Simulation summary

CsOs16Si14Sb2 (P4/mmm, no. 123) by DFT-r2SCAN -> net magnetization 0.00 μ_B/atom
Ni2HfGa (Fm-3m) by DFT-r2SCAN -> net magnetization 0.00 μ_B/atom
VW4O12 (Immm, no. 71) by DFT-r2SCAN -> net magnetization 0.00 μ_B/atom
Li3Ti8B18 (P-6m2, no. 187) by r2SCAN+rVV10 -> net magnetization 0.00 μ_B/atom